Compound, Case, Method, Remark, Result
Si–O bond cleavage in Si(OH)F2-OSi(OH)3 (a cluster model of SiO2) by HF together with H3O⁺ in aqueous solution, "3 further explicit waters, etchant at 1 mol/L, its parts already together, associative path", LC-ωPBE-D3(BJ)/SMD//B3LYP-D4, this method missed its lab check, "ΔGRC relative to isolated reactants (T = 25 °C) 22.7 kJ/mol; ΔG of TS1 for Si-F bond formation at 25 °C with respect to the separate reactants 41.8 kJ/mol; relative Gibbs energy of intermediate 1 (adduct, 25 °C, separated reactants = 0) 18.6 kJ/mol; ΔG‡(TS2, H transfer) measured from the separated reactants at 25 °C 40.1 kJ/mol; relative Gibbs energy of the adduct INT2 (25 °C, separated reactants as zero) 38.1 kJ/mol; G(TS3, Si-O breaking) − ΣG(isolated reactants) at 25 °C 46.9 kJ/mol"
aqueous cleavage of the Si-N bond of Si(OPO(OH)2)(OH)2-NHSiH3 (a cluster model of nitride in phosphoric acid) by HF2⁻, "3 further explicit waters, etchant at 1 mol/L, associative path", ωB97M-V/C-PCM//B3LYP-D4, this method missed its lab check, "ΔGRC relative to isolated reactants (T = 25 °C) -23.8 kJ/mol; first transition-state free energy with respect to infinitely separated reactants (silicon–fluorine bond formation and hydrogen transfer, 25 °C) 0.8 kJ/mol; relative Gibbs energy of intermediate 1 (adduct, 25 °C, separated reactants = 0) -38.9 kJ/mol; Gibbs free energy change from the isolated reactants to the second transition state (involving 3 H transfers) at 25 °C 5.3 kJ/mol; relative Gibbs energy of the adduct INT2 (25 °C, separated reactants as zero) -46.4 kJ/mol; G(TS3, Si-N breaking) − ΣG(isolated reactants) at 25 °C -34.6 kJ/mol"
aqueous cleavage of the Si-H bond of Si(BH3⁻)(SiH3)(OH)-H (a cluster model of silicon with boron) by OH⁻, "3 further explicit waters, etchant at 1 mol/L, associative path", ωB97M-V/SMD//B3LYP-D4, this method missed its lab check; continuum solvation is poor at so high a charge, "ΔGRC relative to isolated reactants (T = 25 °C) 20.8 kJ/mol; ΔG of TS1 for Si-O bond formation at 25 °C with respect to the separate reactants 68.7 kJ/mol; relative Gibbs energy of intermediate 1 (adduct, 25 °C, separated reactants = 0) 64.1 kJ/mol; ΔG‡(TS2) with respect to the separated reactants for Si–H bond scission at 25 °C 76.0 kJ/mol; ΔG(IM2) relative to isolated reactants (bond cleaved, new group on central atom, T = 25 °C) 31.9 kJ/mol; ΔG(TS3, H transfer) vs. separated reactants at 25 °C 39.1 kJ/mol"
aqueous cleavage of the Si-O bond of Si(CH2NH2)(OH)2-OSiH3 (a cluster model of a low-k film or a silane's monolayer) by HF, "3 further explicit waters, etchant at 1 mol/L, associative path", PBE0-D3(BJ)/SMD//B3LYP-D4, this method missed its lab check, "ΔGRC relative to isolated reactants (T = 25 °C) -59.0 kJ/mol; ΔG of TS1 for Si-F bond formation at 25 °C with respect to the separate reactants -24.0 kJ/mol; relative Gibbs energy of the intermediate adduct (25 °C, separated reactants taken as zero) -39.7 kJ/mol; ΔG‡(TS2) with respect to the separated reactants for Si–O bond scission at 25 °C -6.2 kJ/mol; Gibbs free energy change from the separated reactants to the product complex at 25 °C -38.9 kJ/mol"
the aqueous oxidation of the Si-Si bond of Si(SiH3)2(OH)-SiH3 (a cluster model of silicon) by HO2⁻, "1 further explicit water, etchant at 1 mol/L, multistep oxidation", LC-ωPBE-D3(BJ)/SMD//B3LYP-D4, "this method missed its lab check; with so few waters the separated reactants lie too high, so the etchant seems too reactive", "ΔGRC relative to isolated reactants (T = 25 °C) -7.8 kJ/mol; ΔG of TS1 for Si-O bond formation at 25 °C with respect to the separate reactants 20.9 kJ/mol; relative Gibbs energy of the intermediate adduct (25 °C, separated reactants taken as zero) 1.4 kJ/mol; Gibbs free energy change from the separated reactants to the product complex at 25 °C -525.2 kJ/mol"
the aqueous oxidation of the Si-Si bond of Si(OH)3-SiH3 (a cluster model of silicon) by H2O2, "no further explicit waters, etchant at 1 mol/L, multistep oxidation", ωB97M-V/SMD//B3LYP-D4, this method missed its lab check, "ΔGRC relative to isolated reactants (T = 25 °C) 20.9 kJ/mol; first transition-state free energy with respect to infinitely separated reactants (silicon–oxygen bond formation and hydrogen transfer, 25 °C) 121.7 kJ/mol; relative Gibbs energy of the intermediate adduct (25 °C, separated reactants taken as zero) 76.9 kJ/mol; ΔG(TS2) vs. separated reactants (Si–O formation, Si–Si and O–O scission, H transfer, 25 °C) 104.0 kJ/mol; Gibbs free energy change from the separated reactants to the product complex at 25 °C -538.1 kJ/mol"
the aqueous cleavage of the Si-N bond of Si(OH)3-NHSiH3 (a cluster model of silicon nitride) by F⁻, "1 further explicit water, etchant at 1 mol/L, associative path", PBE0-D3(BJ)/SMD//B3LYP-D4, "this method missed its lab check; with so few waters the separated reactants lie too high, so the etchant seems too reactive", "ΔGRC relative to isolated reactants (T = 25 °C) -17.8 kJ/mol; ΔG of TS1 for Si-F bond formation at 25 °C with respect to the separate reactants 10.3 kJ/mol; relative Gibbs energy of intermediate 1 (adduct, 25 °C, separated reactants = 0) -6.6 kJ/mol; relative Gibbs energy of the adduct INT2 (25 °C, separated reactants as zero) 34.4 kJ/mol; Gibbs free energy change from the separated reactants to the product complex at 25 °C -27.7 kJ/mol"
aqueous oxidation of the Ge-Ge bond of GeH(SiH3)2-GeH3 (a cluster model of SiGe) by HO2⁻, "3 further explicit waters, etchant at 1 mol/L, multistep oxidation", PBE0-D3(BJ)/SMD//B3LYP-D4, this method missed its lab check, "ΔGRC relative to isolated reactants (T = 25 °C) 21.8 kJ/mol; TS1 Gibbs energy minus the sum of the isolated reactant Gibbs energies (Ge-O formation, Ge-Ge scission, T = 25 °C) 93.0 kJ/mol; G(intermediate) − G(separated reactants) at 25 °C (bond cleaved, no new bond in its place) 71.9 kJ/mol; Gibbs energy of the second transition state relative to the separated reactants (Ge-O forms and O-O breaks, 25 °C) 113.3 kJ/mol; Gibbs free energy change from the separated reactants to the product complex at 25 °C -300.1 kJ/mol"
cleavage of the Si–N bond in the silicon nitride model cluster Si(OH)3-NHSiH3 by aqueous OH⁻ in the presence of N(CH3)4⁺, "3 further explicit waters, etchant at 1 mol/L, its parts already together, associative path", ωB97M-V/SMD//B3LYP-D4, this method missed its lab check, "ΔGRC relative to isolated reactants (T = 25 °C) -20.1 kJ/mol; ΔG of TS1 for Si-O bond formation at 25 °C with respect to the separate reactants 29.9 kJ/mol; relative Gibbs energy of intermediate 1 (adduct, 25 °C, separated reactants = 0) -1.1 kJ/mol; ΔG‡(TS2, H transfer) measured from the separated reactants at 25 °C 39.1 kJ/mol; relative Gibbs energy of the adduct INT2 (25 °C, separated reactants as zero) 28.0 kJ/mol; Gibbs free energy change from the separated reactants to the product complex at 25 °C -43.4 kJ/mol"
"aqueous Ga(OH)2(H2O)-AsH2 + HCl reaction (Ga–As cleavage, GaAs cluster model)", "3 further explicit waters, etchant at 1 mol/L, its parts already together, direct path with no adduct", DLPNO-CCSD(T)/CBS//B3LYP-D4 plus ωB97M-V/SMD solvation, this method missed its lab check; includes the metal's uptake of water; the metal may hold too few waters, "ΔGRC relative to isolated reactants (T = 25 °C) -27.6 kJ/mol; Gibbs free energy change from the isolated reactants to the first transition state, which involves hydrogen transfer, at 25 °C 34.0 kJ/mol; G(intermediate) − G(separated reactants) at 25 °C (bond intact, no new metal-bound group other than water) 10.3 kJ/mol; Gibbs energy of the second transition state relative to the separated reactants (Ga-Cl forms and Ga-As breaks, 25 °C) 18.0 kJ/mol; Gibbs free energy change from the separated reactants to the product complex at 25 °C -37.7 kJ/mol"
wet-etch step in which aqueous H2O2 breaks the Sn-O bond of the SnO2 cluster model Sn(OH)3-OSn(OH)3 while keeping its own O-O bond, "3 further explicit waters, etchant at 1 mol/L, a path on which the metal first binds the new group", PBE0-D3(BJ)/SMD//B3LYP-D4, "this method missed its lab check; includes the metal's uptake of water; the metal may hold too few waters; forms with a further bridge, which can be much lower, were left out", "ΔGRC relative to isolated reactants (T = 25 °C) -63.5 kJ/mol; ΔG of TS1 for Sn-O bond formation at 25 °C with respect to the separate reactants -28.8 kJ/mol; relative Gibbs energy of intermediate 1 (bond intact, new group other than H2O on the metal center, 25 °C, separated reactants = 0) -57.7 kJ/mol; ΔG‡(TS2, H transfer) measured from the separated reactants at 25 °C -41.1 kJ/mol; ΔG(IM2) relative to isolated reactants (bond unbroken, new metal-bound group other than H₂O, T = 25 °C) -55.8 kJ/mol; G(TS3, Sn-O breaking) − ΣG(isolated reactants) at 25 °C -17.2 kJ/mol"
"Si–Si scission by OH⁻(aq) at SiH(OH)-Si in a Si(100) cluster model (edge site, H-terminated Si10 cage)", "3 further explicit waters, etchant at 1 mol/L, associative path", LC-ωPBE-D3(BJ)/SMD//B3LYP-D4, this method missed its lab check, "ΔGRC relative to isolated reactants (T = 25 °C) -15.9 kJ/mol; first transition-state free energy with respect to infinitely separated reactants (silicon–oxygen bond formation and hydrogen transfer, 25 °C) 43.9 kJ/mol; relative Gibbs energy of intermediate 1 (adduct, 25 °C, separated reactants = 0) 15.9 kJ/mol; ΔG‡ of TS2 (Si–Si scission, 25 °C) measured from the separated reactants 32.8 kJ/mol; ΔG(IM2) relative to isolated reactants (bond cleaved, new group on central atom, T = 25 °C) 3.7 kJ/mol; ΔG(TS3, H transfer) vs. separated reactants at 25 °C 12.6 kJ/mol"
Si–O bond cleavage in Si(OH)3-OSiH3 (a cluster model of SiO2) by OH⁻ in aqueous solution, "2 further explicit waters, etchant at 1 mol/L, associative path", DLPNO-CCSD(T)/CBS//B3LYP-D4 plus ωB97M-V/SMD solvation, this method missed its lab check, "ΔGRC relative to isolated reactants (T = 25 °C) -25.2 kJ/mol; ΔG of TS1 for Si-O bond formation at 25 °C with respect to the separate reactants 27.7 kJ/mol; relative Gibbs energy of the intermediate adduct (25 °C, separated reactants taken as zero) -7.0 kJ/mol; ΔG‡(TS2) with respect to the separated reactants for Si–O bond scission at 25 °C 15.4 kJ/mol; Gibbs free energy change from the separated reactants to the product complex at 25 °C -25.5 kJ/mol"
aqueous cleavage of the Si-N bond of Si(SiH3)(NH2)2-NHSiH3 (a cluster model of silicon-rich nitride) by HF, "3 further explicit waters, etchant at 1 mol/L, associative path", r2SCAN-D4/SMD//B3LYP-D4, this method missed its lab check, "ΔGRC relative to isolated reactants (T = 25 °C) 1.4 kJ/mol; relative Gibbs energy of intermediate 1 (adduct, 25 °C, separated reactants = 0) -49.1 kJ/mol; relative Gibbs energy of the adduct INT2 (25 °C, separated reactants as zero) -11.3 kJ/mol; free energy of the Si–O bond-forming transition state TS3 relative to the isolated reactants at 25 °C 16.1 kJ/mol; Gibbs free energy of the third intermediate (adduct) relative to the separated reactants at 25 °C -50.5 kJ/mol; free energy of the adduct INT4 relative to the isolated reactants at 25 °C -22.5 kJ/mol"
the aqueous cleavage of the Si-Si bond of SiH(SiH3)2-SiH3 (a cluster model of silicon) by NH2O⁻, "3 further explicit waters, etchant at 1 mol/L, associative path", ωB97M-V/SMD//B3LYP-D4, this method missed its lab check, "ΔGRC relative to isolated reactants (T = 25 °C) 23.8 kJ/mol; ΔG of TS1 for Si-O bond formation at 25 °C with respect to the separate reactants 27.6 kJ/mol; relative Gibbs energy of intermediate 1 (adduct, 25 °C, separated reactants = 0) 8.9 kJ/mol; ΔG(IM2) relative to isolated reactants (bond cleaved, new group on central atom, T = 25 °C) 44.9 kJ/mol; G(TS3) − ΣG(isolated reactants) for Si–O bond making with H transfer at 25 °C 65.2 kJ/mol; Gibbs free energy change from the separated reactants to the product complex at 25 °C -57.6 kJ/mol"
aqueous Si-F bond hydrolysis in the halogen-etched Si model cluster SiH(SiH3)2-F, "3 further explicit waters, in pure water, associative path", DLPNO-CCSD(T)/CBS//B3LYP-D4 plus ωB97M-V/SMD solvation, this method missed its lab check, "ΔGRC relative to isolated reactants (T = 25 °C) 23.8 kJ/mol; relative Gibbs energy of the intermediate adduct (25 °C, separated reactants taken as zero) 86.2 kJ/mol; Gibbs free energy change from the separated reactants to the product complex at 25 °C 34.4 kJ/mol"
aqueous-phase silicon–nitrogen bond scission by two HF in silicon nitride modeled as the Si(OH)3-NH2 cluster, "3 further explicit waters, etchant at 1 mol/L, its parts already together, associative path", ωB97M-V/SMD//B3LYP-D4, this method missed its lab check, "ΔGRC relative to isolated reactants (T = 25 °C) -8.5 kJ/mol; first transition-state free energy with respect to infinitely separated reactants (silicon–fluorine bond formation and hydrogen transfer, 25 °C) -3.8 kJ/mol; relative Gibbs energy of the intermediate adduct (25 °C, separated reactants taken as zero) -45.0 kJ/mol; ΔG‡(TS2) with respect to the separated reactants for Si–N bond scission at 25 °C -28.8 kJ/mol; Gibbs free energy change from the separated reactants to the product complex at 25 °C -74.8 kJ/mol"
Si–Cl cleavage reaction of Si(OH)3-Cl with HF2⁻ in water, "3 further explicit waters, etchant at 1 mol/L, associative path", r2SCAN-D4/SMD//B3LYP-D4, this method missed its lab check, "ΔGRC relative to isolated reactants (T = 25 °C) -3.9 kJ/mol; first transition-state free energy with respect to infinitely separated reactants (silicon–fluorine bond formation and hydrogen transfer, 25 °C) 24.1 kJ/mol; relative Gibbs energy of the intermediate adduct (25 °C, separated reactants taken as zero) -8.6 kJ/mol; ΔG‡(TS2) with respect to the separated reactants for Si–Cl bond scission at 25 °C -4.8 kJ/mol; Gibbs free energy change from the separated reactants to the product complex at 25 °C -74.8 kJ/mol"
aqueous cleavage of the Hf-O bond of Hf(OH)3-OTi(OH)3 (a cluster model of doped or mixed HfO2) by acid hydrolysis with H3O⁺, "3 further explicit waters, etchant at 1 mol/L, hydrolysis", ωB97M-V/SMD//B3LYP-D4, "this method missed its lab check; includes the metal's uptake of water; the metal may hold too few waters; forms with a further bridge, which can be much lower, were left out", "ΔGRC relative to isolated reactants (T = 25 °C) -73.6 kJ/mol; ΔG‡ (Hf–O cleavage, 25 °C, vs. separated reactants) 2.1 kJ/mol; Gibbs free energy change from the separated reactants to the product complex at 25 °C -50.2 kJ/mol"
aqueous Zr–N bond cleavage by H2O2 (O–O bond intact) in the ZrF3-NHZr(OH)3 cluster model of an oxidized zirconium nitride surface, "3 further explicit waters, etchant at 1 mol/L, a path on which the metal first binds the new group", PBE0-D3(BJ)/SMD//B3LYP-D4, "this method missed its lab check; includes the metal's uptake of water; the metal may hold too few waters; forms with a further bridge, which can be much lower, were left out", "ΔGRC relative to isolated reactants (T = 25 °C) -138.2 kJ/mol; ΔG of TS1 for Zr-O bond formation at 25 °C with respect to the separate reactants -104.8 kJ/mol; relative Gibbs energy of intermediate 1 (bond intact, new group other than H2O on the metal center, 25 °C, separated reactants = 0) -128.3 kJ/mol; ΔG(IM2) relative to isolated reactants (bond unbroken, new metal-bound group other than H₂O, T = 25 °C) -148.4 kJ/mol; Gibbs energy of the third transition state relative to the separated reactants (Zr-O forms and Zr-N breaks, 25 °C) -102.8 kJ/mol; Gibbs free energy change from the separated reactants to the product complex at 25 °C -188.8 kJ/mol"
Si–O bond cleavage in SiF3-OSi(OH)F2 (a cluster model of SiO2) by HF2⁻ in aqueous solution, "3 further explicit waters, etchant at 1 mol/L, associative path", PBE0-D3(BJ)/SMD//B3LYP-D4, this method missed its lab check, "ΔGRC relative to isolated reactants (T = 25 °C) 10.4 kJ/mol; Gibbs energy change at 25 °C on going from the separated reactants to transition state 1 (Si-F formation accompanied by 2 H transfers) 11.2 kJ/mol; relative Gibbs energy of intermediate 1 (adduct, 25 °C, separated reactants = 0) -37.7 kJ/mol; ΔG‡ of TS2 (Si–F bond making with H transfer, 25 °C) measured from the separated reactants -14.6 kJ/mol; relative Gibbs energy of the adduct INT2 (25 °C, separated reactants as zero) -37.6 kJ/mol; Gibbs free energy of TS3 (Si-O bond cleavage and H transfer) relative to the separated reactants at 25 °C -37.9 kJ/mol"
"reaction Si(SiH3)2F-SiH3 + HF2⁻ (Si-Si cleavage, aqueous, Si cluster model)", "3 further explicit waters, etchant at 1 mol/L, associative path", DLPNO-CCSD(T)/CBS//B3LYP-D4 plus ωB97M-V/SMD solvation, this method missed its lab check, "ΔGRC relative to isolated reactants (T = 25 °C) 19.8 kJ/mol; relative Gibbs energy of the intermediate adduct (25 °C, separated reactants taken as zero) 25.1 kJ/mol; Gibbs energy of the second transition state relative to the separated reactants (Si-F forms, Si-Si breaks and 2 H transfers, 25 °C) 91.2 kJ/mol; Gibbs free energy change from the separated reactants to the product complex at 25 °C -96.3 kJ/mol"
Ge–Ge bond scission by HF2⁻ in water for the germanium model cluster GeH(OH)2–GeH3, "3 further explicit waters, etchant at 1 mol/L, associative path", PBE0-D3(BJ)/SMD//B3LYP-D4, this method missed its lab check, "ΔGRC relative to isolated reactants (T = 25 °C) 19.4 kJ/mol; ΔG of TS1 for Ge-F bond formation at 25 °C with respect to the separate reactants 47.4 kJ/mol; relative Gibbs energy of intermediate 1 (adduct, 25 °C, separated reactants = 0) 40.9 kJ/mol; ΔG‡ of TS2 (Ge–Ge scission, 25 °C) measured from the separated reactants 121.0 kJ/mol; ΔG(IM2) relative to isolated reactants (bond cleaved, new group on central atom, T = 25 °C) 114.0 kJ/mol; ΔG(TS3, 2 H transfers) vs. separated reactants at 25 °C 113.5 kJ/mol"
the aqueous cleavage of the B-F bond of [BF3-F]⁻ by OH⁻, "3 further explicit waters, etchant at 1 mol/L, direct path with no adduct", ωB97M-V/SMD//B3LYP-D4, this method missed its lab check; continuum solvation is poor at so high a charge, ΔGRC relative to isolated reactants (T = 25 °C) 33.8 kJ/mol; activation free energy with respect to the isolated reactants at 25 °C (B–F scission with B–O formation and H transfer) 189.2 kJ/mol; Gibbs free energy change from the separated reactants to the product complex at 25 °C -10.8 kJ/mol
"aqueous GeH(GeH3)(OH)–H + H2O reaction (Ge–H cleavage, germanium cluster model)", "3 further explicit waters, in pure water, direct path with no adduct", r2SCAN-D4/SMD//B3LYP-D4, this method missed its lab check, "ΔGRC relative to isolated reactants (T = 25 °C) 11.7 kJ/mol; ΔG‡ vs. separated reactants (Ge–O formation, Ge–H cleavage, 3 H transfers, 25 °C) 137.0 kJ/mol; Gibbs free energy change from the separated reactants to the product complex at 25 °C -7.4 kJ/mol"
the aqueous cleavage of the Si-O bond of Si(OH)3-OHf(OH)3 (a cluster model of a silicate of Hf) by acid hydrolysis with H3O⁺, "3 further explicit waters, etchant at 1 mol/L, associative path", ωB97M-V/C-PCM//B3LYP-D4, "this method missed its lab check; includes the metal's uptake of water; the metal may hold too few waters; forms with a further bridge, which can be much lower, were left out", "ΔGRC relative to isolated reactants (T = 25 °C) -82.1 kJ/mol; ΔG of TS1 for Si-O bond formation at 25 °C with respect to the separate reactants -6.7 kJ/mol; relative Gibbs energy of intermediate 1 (adduct, 25 °C, separated reactants = 0) -17.0 kJ/mol; ΔG‡(TS2, H transfer) measured from the separated reactants at 25 °C -13.8 kJ/mol; relative Gibbs energy of the adduct INT2 (25 °C, separated reactants as zero) -28.6 kJ/mol; G(TS3, Si-O breaking) − ΣG(isolated reactants) at 25 °C -14.0 kJ/mol"
aqueous cleavage of the Si-O bond of SiH(OH)2-OSiH3 (a cluster model of hydrogen silsesquioxane) by water (helped by H3PO4), "3 further explicit waters, etchant at 1 mol/L, associative path", ωB97M-V/SMD//B3LYP-D4, this method missed its lab check, "ΔGRC relative to isolated reactants (T = 25 °C) 11.8 kJ/mol; relative Gibbs energy of intermediate 1 (adduct, 25 °C, separated reactants = 0) 58.7 kJ/mol; relative Gibbs energy of the adduct INT2 (25 °C, separated reactants as zero) 83.3 kJ/mol; Gibbs free energy change from the separated reactants to the product complex at 25 °C 36.1 kJ/mol"
the aqueous oxidation of the Ge-Ge bond of GeH(GeH3)2-GeH3 (a cluster model of germanium) by H2O2, "3 further explicit waters, etchant at 1 mol/L, one-step oxidation", ωB97M-V/SMD//B3LYP-D4, this method missed its lab check, ΔGRC relative to isolated reactants (T = 25 °C) 25.9 kJ/mol; Gibbs free energy change from the separated reactants to the product complex at 25 °C -322.6 kJ/mol
aqueous oxidation of the Si-C bond of SiF3-CH3 (a cluster model of a low-k organosilicate) by peracetic acid, "3 further explicit waters, etchant at 1 mol/L, multistep oxidation", PBE0-D3(BJ)/SMD//B3LYP-D4, this method missed its lab check, "ΔGRC relative to isolated reactants (T = 25 °C) 27.7 kJ/mol; Gibbs energy of the first transition state relative to the separated reactants (2 Si-O bonds form and H transfer, 25 °C) 82.6 kJ/mol; relative Gibbs energy of the intermediate adduct (25 °C, separated reactants taken as zero) 56.1 kJ/mol; Gibbs energy of the second transition state relative to the separated reactants (C-O forms, Si-C breaks and O-O breaks, 25 °C) 122.3 kJ/mol; Gibbs free energy change from the separated reactants to the product complex at 25 °C -304.1 kJ/mol"
the aqueous cleavage of the Ga-As bond of Ga(OH)2(H2O)-AsH2 (a cluster model of GaAs) by H3PO4, "3 further explicit waters, etchant at 1 mol/L, a path on which the metal first binds the new group", LC-ωPBE-D3(BJ)/SMD//B3LYP-D4, this method missed its lab check; includes the metal's uptake of water; the metal may hold too few waters, "ΔGRC relative to isolated reactants (T = 25 °C) -16.8 kJ/mol; ΔG of TS1 for Ga-O bond formation at 25 °C with respect to the separate reactants 9.5 kJ/mol; relative Gibbs energy of intermediate 1 (bond intact, new group other than H2O on the metal center, 25 °C, separated reactants = 0) -36.9 kJ/mol; Gibbs free energy change from the isolated reactants to the second transition state (involving 2 H transfers) at 25 °C 20.7 kJ/mol; ΔG(IM2) relative to isolated reactants (bond unbroken, new metal-bound group other than H₂O, T = 25 °C) -12.6 kJ/mol; Gibbs free energy change from the separated reactants to the product complex at 25 °C -22.8 kJ/mol"
aqueous Ga-O scission with F⁻ as the etching species (Ga(OH)F(H2O)-OGa(OH)2(H2O) cluster for Ga2O3), "3 further explicit waters, etchant at 1 mol/L, a path on which the metal first binds the new group", r2SCAN-D4/SMD//B3LYP-D4, "this method missed its lab check; includes the metal's uptake of water; the metal may hold too few waters; forms with a further bridge, which can be much lower, were left out", "ΔGRC relative to isolated reactants (T = 25 °C) -17.0 kJ/mol; first transition-state free energy with respect to infinitely separated reactants (gallium–fluorine bond formation and hydrogen transfer, 25 °C) -10.2 kJ/mol; free energy at 25 °C of the intermediate with the bond unbroken and a new non-aqua ligand on the metal centre, relative to the isolated reactants -31.3 kJ/mol; ΔG‡(TS2) with respect to the separated reactants for Ga–O bond scission at 25 °C -7.5 kJ/mol; Gibbs free energy change from the separated reactants to the product complex at 25 °C -22.4 kJ/mol"
H3PO4-promoted Si–O hydrolysis in water of Si(OSiH3)2(CH3)-OSiH3 (a cluster model of low-k organosilicate glass), "3 further explicit waters, etchant at 1 mol/L, associative path", PBE0-D3(BJ)/SMD//B3LYP-D4, this method missed its lab check, "ΔGRC relative to isolated reactants (T = 25 °C) 23.2 kJ/mol; relative Gibbs energy of the intermediate adduct (25 °C, separated reactants taken as zero) 106.6 kJ/mol; Gibbs free energy of TS2 (Si–O bond cleavage with 2 H transfers) relative to the separated reactants at 25 °C 105.8 kJ/mol; Gibbs free energy change from the separated reactants to the product complex at 25 °C 30.1 kJ/mol"